DFT results

compound & symmetry & system & method & remark & result \\
\hline
Al2O3 & R-3c & Be migration by the vacancy mechanism, corundum, on Al's site, paired with a vacancy of Al, charge -4 & HSE & The guest and the vacancy have formal charges of one sign, so they may repel, and be kept together only by the definition & migration energy barrier E$_{m}$ parallel to the (0 0 1) plane 2.08 eV; maximum E$_{saddle}$ among steps that move the dopant 1.02 eV \\
In2O3 & Ia-3 & Ga migration by the vacancy mechanism, bixbyite, on In's site, paired with a vacancy of In, charge -3 & r²SCAN & - & migration barrier for 3D percolation 1.87 eV; maximum E$_{saddle}$ among steps that move the dopant 1.63 eV \\
La3NiAlS7 & P63 & S migration by the vacancy mechanism, charge: -2, path: the easiest & r2SCAN on a learned potential's paths & - & E$_{mig}$ 1.19 eV \\
3C-carborundum & - & B–vacancy pair moving on the Si sublattice, neutral charge state, unpaired electrons: 1 & r²SCAN & this method missed its lab check & migration energy E$_{m}$ for 3D transport 6.92 eV \\
zinc-blende ZnSe & - & Li–vacancy pair moving on the Zn sublattice, 3- charge state & HSE & The guest and the vacancy have formal charges of one sign, so they may repel, and be kept together only by the definition; this method missed its lab check & migration energy E$_{m}$ for 3D transport 1.19 eV \\
bcc columbium & #229 & O hopping between interstitial positions & r²SCAN & - & migration barrier for 3D percolation 1.12 eV \\
ordered crystalline indium gallium zinc oxide & #10 & P hopping between interstitial positions, 5+ charge state & r²SCAN & In r2SCAN a form with the displaced host atom further from the guest, or the host further rearranged, lies up to 0.3 eV below the lowest compact form & E$_{m}$ along [0 1 0] 2.42 eV; upper-bound migration energy E$_{m}$ parallel to the (0 0 1) plane 2.59 eV; upper bound for the barrier height of long-range 3-D migration 4.98 eV \\
zinc-blende indium monophosphide & - & Zr hopping between interstitial positions, 4+ charge state & RPA+ on HSE06's orbitals & - & migration energy E$_{m}$ for 3D transport 2.44 eV \\
tetragonal zirconium(IV) oxide & - & Cl hopping between interstitial positions, 1- charge state & RPA+ on HSE06's orbitals & The r2SCAN search in the smaller supercell gave a path whose top lies 0.7 eV above this path's highest saddle in that same cell; With this defect the whole of the smaller supercell can distort from the tetragonal structure, and fall in r2SCAN by 1.8 eV; The lowest form's or the saddle's largest moves, in the smaller cell and then in HSE06, add up to over 0.8 Å, so HSE06's value is less sure; r2SCAN's value in the smaller cell, where this and the later corrections are taken, differs from the larger cell's by 0.20 eV; this method missed its lab check & energy barrier for diffusion within the (0 0 1) plane 0.99 eV \\
β-gallium sesquioxide & - & C hopping between interstitial positions, 4+ charge state & r²SCAN & this method missed its lab check & E$_{m}$ along [0 1 0] 1.43 eV \\
wurtzite gallium mononitride & - & K hopping between interstitial positions, 1+ charge state & RPA+ on HSE06's orbitals & r2SCAN's value in the smaller cell, where this and the later corrections are taken, differs from the larger cell's by 0.29 eV; this method missed its lab check & energy barrier for diffusion within the (0 0 1) plane 0.47 eV \\
zinc-blende aluminium arsenide & #216 & Ti–vacancy pair moving on the Al sublattice, 2- charge state & HSE & - & migration barrier for 3D percolation 1.68 eV; maximum E$_{saddle}$ among steps that move the dopant 0.79 eV \\
cubic boron monophosphide & - & B vacancy diffusion, ion charge: 3, path: the easiest & r2SCAN on a learned potential's paths & - & E$_{mig}$ 3.66 eV \\
orthorhombic disilicon dinitride oxide & #36 & Mn hopping between interstitial positions, neutral charge state, unpaired electrons: 3 & r²SCAN & In HSE06 the form with 5 unpaired electrons is 0.12 eV lower, and its own barrier is 0.47 eV & E$_{m}$ along [0 0 1] 0.50 eV; upper-bound migration energy E$_{m}$ parallel to the (1 0 0) plane 2.61 eV; upper bound for the barrier height of long-range 3-D migration 3.11 eV \\
polar orthorhombic hafnium(IV) oxide & - & S–vacancy pair moving on the O sublattice, 2+ charge state & RPA+ on r2SCAN's orbitals & this method missed its lab check & E$_{m}$ along [0 0 1] 1.68 eV \\
BAs & F-43m & Ta migration by the interstitial mechanism, zinc-blende, charge 0, unpaired electrons: 1 & r²SCAN & - & migration barrier for 3D percolation 3.16 eV \\
antiperovskite Ca$_{3}$SnO & #221 & Ca vacancy diffusion, ion charge: 2, path: the easiest & r2SCAN on a learned potential's paths & - & E$_{mig}$ 0.83 eV \\
zinc-blende cadmium(II) telluride & #216 & Ni hopping between interstitial positions, neutral charge state & r²SCAN & The lowest form's or the saddle's largest moves, in the smaller cell and then in HSE06, add up to over 0.8 Å, so HSE06's value is less sure & migration barrier for 3D percolation 0.26 eV \\
diamond-cubic germanium & #227 & Cu hopping between interstitial positions, 1+ charge state & HSE & The lowest form's or the saddle's largest moves, in the smaller cell and then in HSE06, add up to over 0.8 Å, so HSE06's value is less sure & migration barrier for 3D percolation 0.03 eV \\
n = 2 Ruddlesden–Popper Sr$_{3}$Ti$_{2}$O$_{7}$ & - & Sr hopping between interstitial positions, ion charge: 2, path: the easiest & r2SCAN on a learned potential's paths & - & E$_{mig}$ 1.20 eV \\
lead(II) zirconate & #38 & Pb vacancy diffusion, ion charge: 2, path: the easiest & HSE06 on a learned potential's paths & - & E$_{mig}$ 2.86 eV \\
bulk 2H-moly disulfide & - & H hopping between interstitial positions, 1+ charge state & HSE & this method missed its lab check & energy barrier for diffusion within the (0 0 1) plane 0.29 eV \\
diamond-cubic carbon & - & Cl hopping between interstitial positions, 1- charge state & RPA+ on r2SCAN's orbitals & The program warned of excitonic_instability at the lowest form or on the highest hop, so an electronic state may not be the lowest; At the highest saddle the closed shell isn't the lowest electronic state; If the spin changes on the way, to 2 unpaired electrons, the barrier in r2SCAN could be as low as 2.56 eV; If the spin changes on the way, to 2 unpaired electrons, the barrier in HSE06 could be as low as 2.89 eV; r2SCAN's own value at that k-point differs by 0.40 eV from that with the cell's usual sampling, so the defect's levels disperse or its state differs; not checked against measurements & migration energy E$_{m}$ for 3D transport 2.86 eV \\
zinc-blende gallium monophosphide & - & N hopping between interstitial positions, neutral charge state, unpaired electrons: 1 & RPA+ on HSE06's orbitals & The program warned of lost_moment & migration energy E$_{m}$ for 3D transport 1.50 eV \\
β-trisilicon tetranitride & - & O–vacancy pair moving on the N sublattice, 2+ charge state & r²SCAN & At the highest saddle the closed shell isn't the lowest electronic state; this method missed its lab check & E$_{m}$ along [0 0 1] 5.01 eV \\
perovskite calcium metastannate & - & O vacancy diffusion, ion charge: -2, path: the easiest & r2SCAN on a learned potential's paths & - & E$_{mig}$ 0.71 eV \\
GeO2 & P3121 & B migration by the interstitial mechanism, α-quartz, charge +3 & HSE & r2SCAN's barrier changed by +0.32 eV from the smaller supercell to the larger, so it may not be converged in the cell's size & E$_{m}$ along [0 0 1] 0.82 eV \\
corundum-type Mg$_{4}$Ta$_{2}$O$_{9}$ & #165 & Mg hopping between interstitial positions, ion charge: 2, path: the easiest & HSE06 on a learned potential's paths & - & E$_{mig}$ 2.11 eV \\
Cu3 Mn1 & #221 & Cu vacancy diffusion, path: the easiest & r2SCAN on a learned potential's paths & - & E$_{mig}$ 0.73 eV \\
AlN & P63mc & Co migration by the interstitial mechanism, wurtzite, charge 0, unpaired electrons: 1 & r²SCAN & The lowest form's or the saddle's largest moves, in the smaller cell and then in HSE06, add up to over 0.8 Å, so HSE06's value is less sure & migration energy barrier E$_{m}$ parallel to the (0 0 1) plane 0.80 eV; upper bound for the barrier height of long-range 3-D migration 2.03 eV \\
rhombohedral lithium metatantalate & #161 & As hopping between interstitial positions, 5+ charge state & r²SCAN & The lowest form's or the saddle's largest moves, in the smaller cell and then in HSE06, add up to over 0.8 Å, so HSE06's value is less sure & migration barrier for 3D percolation 3.16 eV \\
anticotunnite dimagnesium silicide & - & Mg hopping between interstitial positions, path: the easiest & r2SCAN on a learned potential's paths & - & E$_{mig}$ 0.11 eV \\